Calculated properties

According to harmonic transition-state theory on r2SCAN+rVV10//rev-vdW-DF2, *CHCHCHCHCH + *O → *CHCHCHCHC + *OH on Rh(111) (remark: the same calculation in rev-vdW-DF2 missed its lab check on barriers; the slab's lower magnetic state isn't used) has a log10 of the forward rate constant in s⁻¹ at 200 °C, per site at unit coverages of 0.1, a log10 of the forward rate constant in s⁻¹ at 300 °C, per site at unit coverages of 2.4, a log10 of the forward rate constant in s⁻¹ at 400 °C, per site at unit coverages of 4.1 and a lg(k_rev/s⁻¹) at 300 °C, site-normalised, unit coverages of 1.8.
According to HSE06, polar orthorhombic Hf0.5Zr0.5O2 (space group Pca2_1) with 6.25% of the cations replaced by Nb and 3.12% of the anions replaced by N (fully relaxed, one Hf15Zr15Nb2O62N2 special quasirandom structure (SQS), single-domain, x_1 along the long axis and x_3 along P, with P referenced to fluorite) (remark: not checked against measurements) has an elastic tensor component C44 of 93 GPa, an elastic tensor component C55 of 84 GPa and an elastic tensor component C66 of 124 GPa.
According to r2SCAN, Zn_Ru at the unstable stacking fault along the 1/3[-12-10] slip path on (10-10) in ruthenium metal (Ru) (No. 194) (remark: not checked against measurements) has a segregation energy at the site closest to the fault plane (negative = bound) of -0.374 eV and a minimum segregation energy among sites near the fault, negative if attractive of -0.535 eV.
According to ωB97M-V//ωB97X-D3(BJ), the gas-phase ion-pair formation e⁻ + HfF4(NHMe2) → HfF3(NHMe2)⁺ + F⁻ + e⁻ (remark: not checked against measurements) has a thermochemical threshold at 0 K of 9.18 eV.
At the ωB97X-D3(BJ) level, an intermediate of the gas-phase ligand exchange Pt(MeCp)(CH3)3 + Al(CH3)2Cl → Pt(MeCp)(CH3)2Cl + Al(CH3)3 (spin singlet, original and newly formed bonds coexisting) shows a length of the Pt–C bond that is cleaved in the reaction of 2.32 angstrom, a Mayer bond order of the Pt–C bond broken in the reaction of 0.33, a length of the Al–Cl bond that is cleaved in the reaction of 2.21 angstrom, a Mayer bond order of the Al–Cl bond broken in the reaction of 0.87, a r_Pt–Cl (bond formed during the reaction) of 2.62 angstrom and a MBO of the Pt–Cl bond that forms in the reaction of 0.23.
According to ωB97M-V/SMD//B3LYP-D4, the third transition state in the aqueous cleavage of the Si-O bond of Si(OSiH3)3-OH (a cluster model of SiO2) by NH3 (3 further explicit waters, etchant at 1 mol/L, associative path; at this point: 3 H transfers) has a Si(central)–O(leaving) Wiberg index of 0.52, an intrinsic atomic orbital partial charge on the central silicon atom of 1.78 e and an IAO charge q(O) of the leaving atom of -0.85 e.
According to RPBE//r2SCAN+rVV10, the ligand transfer Cl* + CF3COOH → CF3COO* + HCl, which hands CF3COO to a top Ni atom (originally bonded to 5 Cl) on NiCl2(10-14) (lateral cell area of 1.44 nm²) (remark: r2SCAN+rVV10 missed its lab check on barriers; a lower path may exist) has an intrinsic barrier from the adsorbed state of 1.20 eV, a TS energy relative to separated reactants of 0.99 eV, an activation energy of the reverse reaction, measured from the adsorbed products of 0.08 eV and a highest overall barrier between any state and a later state, with the desorption step counted of 1.20 eV.
At the HSE06 on r2SCAN geometries level, an O atom (bonded to 2 In and 1 Ga; 3.69 Å from the defect) at an O vacancy holding two H (charge +2; as one H on metal and a hydroxyl; the missing O was bonded to 2 In and 1 Ga; nearest metals Ga at 1.8 Å, In at 2.4 Å, Zn at 2.9 Å, In at 3.0 Å and In at 3.7 Å) in a-InGaZnO4 (cooling rate 270 K/ps) (remark: such values missed their lab check; a learned potential made the glass) shows a ¹⁷O QCC (C_Q) of 5.89 MHz.
According to r2SCAN+rVV10, the ligand transfer O* + Hhfac → O-H* + hfac*, which hands hfac to a top Mg atom (originally bonded to 5 O) on clean MgO(100) surface (lateral cell area of 1.41 nm²) has an O-Mg distance of the newly formed bond in the product of 2.24 angstrom and a H-O distance of the newly formed bond in the product of 0.98 angstrom.
At the r2SCAN level, C on Ti's site in Pb2ZrTiO6 (R3m) (remark: this charge state isn't settled) shows a shortest C–O separation, defect charge +2 of 1.28 angstrom, a C dopant offset from the lattice site at q = +2 of 1.16 angstrom, a shortest C–O separation, defect charge 0 of 1.29 angstrom, a C dopant offset from the lattice site at q = 0 of 1.04 angstrom, a shortest C–O separation, defect charge -2 of 1.40 angstrom and a C dopant offset from the lattice site at q = -2 of 1.49 angstrom.
According to r2SCAN+rVV10, wz-GaN:Li,Ti with 12.5% Li and 25% Ti as percentages of all cation sites (no applied stress, one SQS realization with cell contents Ga30Ti12Li6N48) (remark: not checked against measurements; functionals disagree widely) has an electromechanical coupling factor kt² of 5.3 %.
At the PBE0-D3(BJ) level, the gas-phase reaction ZrCl3(O2CH) → ZrHCl3 + CO2 (remark: not checked against measurements; the saddle lies below the separated products) shows a ΔH‡_298K for a single step of 168.2 kJ/mol and an entropy change from reactants to transition state at 298 K and 1 bar, one step of -3 J/(mol K).
According to scalar-relativistic PBE0, an isolated system of one neutral carbon atom and one neutral nickel atom (ΔE = E_pair − ΣE_atom, lowest electronic state identified) (remark: not checked against measurements) has an interatomic potential energy U(r) at r = 0.1 Å of 11826.3 eV, an interatomic potential energy U(r) at r = 0.125 Å of 8220.2 eV, an interatomic potential energy U(r) at r = 0.15 Å of 5964.3 eV, an interatomic potential energy U(r) at r = 0.2 Å of 3389.2 eV, an interatomic potential energy U(r) at r = 0.25 Å of 2080.8 eV and an interatomic potential energy U(r) at r = 0.3 Å of 1365.0 eV.
According to r2SCAN+rVV10 on rescaled rev-vdW-DF2 geometries, the Si-terminated NiSi2(111) slab with H substituted at one Si site 4.6 Å below the surface (H sits at the side of the vacancy, whose formation is included) (remark: the same calculation in rev-vdW-DF2 missed its lab check on pure metals) has a substitution energy (H taken from gaseous ½ H2, Si returned to solid Si) of 1.07 eV.
At the r2SCAN level, polar orthorhombic (Pca21) HfO2 with Fe on 12.5% of the cation sites and compensating vacancies on 3.12% of the O sites (all stresses relaxed to zero, one SQS model Hf28Fe4O62, homogeneous (not domain-wall) switching with polar and spacer layers swapped) (remark: not checked against measurements; an electronic state is unsure) shows an energy of the switched state relative to the initial state, with the dopant sites unchanged of 47.4 meV per formula unit and a switched charge density along c divided by two (Ps) of 43.1 μC/cm².
At the rev-vdW-DF2 level, Al(Me-amd)I2 on IrAl(110), mixed Al/Ir termination (Me-amd: N,N'-dimethylacetamidinate) (remark: this method missed its lab check; an adsorbate has partly split; some starts fell apart, so it may be short-lived) shows a surface binding energy of the adsorbate, Eb (negative if bound) of -2.59 eV and a formation energy E_f with respect to solid aluminum and gaseous CH4, NH3, HI and H2 of -1.40 eV.
According to B3LYP-D4/C-PCM, the aqueous-phase reaction of HF with the cyclic silicon nitride cluster SiF2NH(SiH2NH)2 that breaks the Si–N bond of SiF2-NH (1 M etchant, 3 more waters treated explicitly, associative channel) (remark: this method missed its lab check; ωB97M-V's Si-N barriers are far below those from measured etch rates) has a free energy difference at 25 °C between the two points that fix the ωB97M-V barrier (upper minus lower) of 57.8 kJ/mol.
At the HSE06 level, N on O's site in amorphous In-Ga-Zn oxide (In:Ga:Zn = 2:2:1) (at an O site originally bonded to In at 2.05 Å, In at 2.07 Å, In at 2.14 Å) (remark: a learned potential made the glass; not checked against measurements, and a related check on crystals missed; one site in one model) shows a charge-state transition level (+/-) referenced to the VBM of 1.73 eV.
According to r2SCAN+rVV10, the reaction Si-C + HF → Si-F + H-C of one molecule with one Si-C bond in a-SiOCN (11 at.% H, Si40O40N18C10H14 supercell) (at a representative 1.86 Å Si–C bond, attacked Si coordinated by 2 O, 1 N and 1 C, leaving C by 2 H and 2 Si at 109°, 110° and 112° to the bond) (remark: not checked against measurements; the glass is a bond-switching model) has a pre-reactive complex energy relative to the separated reactants (free molecule and empty glass) of -0.24 eV.
According to HSE06 on r2SCAN+rVV10 geometries, a slab model of the monoclinic HfO2 (001) surface (P21/c, free-standing, 2 cation layers) (2 O replaced by 2 F apiece on each surface per 26 Å² cell) (remark: not checked against measurements; the k-mesh can miss a band edge) has an electron affinity measured from the bulk EC to the mean of the two surface vacuum levels of 4.85 eV.
At the RPBE level, a pseudomorphic Os film on the bare cubic TaN(100) surface (remark: the same calculation in r2SCAN+rVV10 missed its lab check on wetting; depends on the slab's thickness, as the crystal is unstable; includes a change of the substrate itself; a soft, vacancy-free slab, unlike the real crystal; the slab's layers can slide, which moves energies by 0.2 eV) shows a ΔEf (ML 1) per atom vs. unstrained bulk metal, negative for wetting of 1.64 eV, a change in surface energy on adding the first monolayer, relative to the bulk metal of 2.73 J/m2 and an average energy per atom to desorb the whole first monolayer as free atoms of 5.96 eV.
At the r2SCAN level, P-3m1 Pt2Al3(01-12) with one adsorbed O atom per cell (A = 151 Å² per surface cell) shows a mean Al–O bond distance across the interface between added atoms and substrate of 1.72 angstrom.
At the HSE06 level, interstitial K in alpha-MoO3 (Pnma) (with the pure elements as reservoirs) (remark: a lower state may be missing; not checked against measurements) shows a defect formation energy with EF halfway between the VBM and CBM of -0.88 eV, a preferred defect charge q with the electron chemical potential at mid-gap of 1 e, an energy of formation for net charge +1 with the electron chemical potential at the VBM of -2.61 eV and an energy of formation for net charge 0 with the electron chemical potential at the VBM of 0.60 eV.
At the PBE0-D3(BJ) level, the gas-phase reaction BMe2(NEt2) → BHMe2 + EtN=CHMe (remark: not checked against measurements) shows an enthalpy change of the reaction at 298 K of 215.3 kJ/mol and a ΔS of reaction at T = 298 K and p = 1 bar of 193 J/(mol K).
According to PBEsol (partly with r2SCAN force constants) + T-matrix and Boltzmann transport, a substitutional yttrium impurity at the aluminum site in aluminum nitride (AlN) (neutral defects, 1 × 10²⁰ cm⁻³, directionally averaged) (remark: the same calculation in r2SCAN missed its lab check) has a 200 K lattice thermal conductivity of 167 W m⁻¹ K⁻¹, a 400 K lattice thermal conductivity of 98.3 W m⁻¹ K⁻¹ and a 600 K lattice thermal conductivity of 70.7 W m⁻¹ K⁻¹.
According to HSE06, a substitutional phosphorus impurity at the aluminum site in aluminum antimonide (AlSb) has a ZPL position for electron capture by a center of charge +1 of 1.03 eV, a reorganization energy for electron capture by the q = +1 defect of 0.13 eV, an average phonon energy for electron capture in charge state +1 of 29 meV, a lower-bound Huang-Rhys factor for capture of an electron by the defect with charge +1 of 4.6, a classical barrier for electron capture by multiphonon emission at a center of charge +1 of 1.49 eV and an Eem (radiative e⁻ capture, initial charge +1) of 0.89 eV.
According to r2SCAN+rVV10, aniline adsorbed on amorphous Si3N4 with 4.3 F and 4.3 NH per nm² (1.16 nm² cell) (remark: one patch of a glass that a learned potential made; the slab has a lower form) has a Δμ per cell on adsorption (positive for positive end outward) of 0.40 e Å, a zero-point vibrational energy correction to E_ads of 0.09 eV and an adsorption entropy ΔS_ads at 250 °C and 1 bar, harmonic approximation of -195 J/(mol K).
At the rev-vdW-DF2 level, SiH3SiH2(ads) on CoSi2(111) (Si-term., 3.6 CO/nm² preadsorbed) (simulation cell of 1.12 nm² in the surface plane) (remark: this method missed its lab check on clean surfaces) shows an E_form using SiH4 gas and H2 gas as references of -0.66 eV.
According to ωB97M-V/SMD//B3LYP-D4, the silicon nitride wet-etch step in which aqueous F⁻ with NH4⁺ breaks the Si-N bond of the model cluster Si(NH2)2(OH)-NHSiH3 (3 additional explicit water molecules, 1 M preassociated etchant, associative pathway) (remark: this method missed its lab check) has a ΔG for forming the fourth intermediate, an adduct, from the isolated reactants at 25 °C of 16.6 kJ/mol, a ΔG(TS5, Si-N breaking) at 25 °C relative to separated reactants of 24.2 kJ/mol and a ΔG of the product complex vs. separated reactants (25 °C) of -34.8 kJ/mol.
According to r2SCAN+rVV10, one Ti atom on free-standing monolayer h-BN with a single B vacancy, at 4% biaxial tension (at its final position after adsorption) (remark: this method missed its lab check) has an out-of-plane distance from the center plane of the sheet of 0.78 angstrom.
According to r2SCAN, gallium(III) oxide (Ga2O3) (No. 12) (β-Ga2O3 type, a > c > b, monoclinic angle 104°, pure shear stress on the (100) plane in the [011] direction) (remark: this method missed its lab check) has a theoretical shear strength at the first true-stress peak of 17.7 GPa and an ideal-strength-to-shear-modulus ratio of 0.201.
According to ωB97X-D3(BJ), gaseous AsOBr⁺ (doublet, cation of: bromooxoarsenic) has a harmonic frequency 1 of 3 (lowest to highest) of 125 cm^-1, a harmonic frequency 2 of 3 (lowest to highest) of 333 cm^-1 and a harmonic frequency 3 of 3 (lowest to highest) of 766 cm^-1.